Calculated properties

We ran optB88-vdW//rev-vdW-DF2 on CH₃CH₂OH* → CH₃CHOH* + H* on Mo(110) already carrying 5.3 × 10¹⁴ Br adatoms/cm² (1.12 nm² surface supercell) (remark: the same calculation in rev-vdW-DF2 missed its lab check on clean surfaces' barriers; the barrier may be too high, as the path starts above the reactants' lowest state; the layer rearranges into a higher form than its reference, and a lower one may exist; any barrier to entering the layer is left out) and found that its transition-state energy referenced to the vapor-phase reactant is 0.14 eV.
We ran RPBE//rev-vdW-DF2 on the reaction HCOOH* → CHOH* + O* on Ru(0001) precovered with 1.3 PhEt per nm² (1.59 nm² cell, PhEt: ethylbenzene) (remark: any barrier to entering the layer is left out) and found that its transition-state energy referenced to the vapor-phase reactant is 0.94 eV.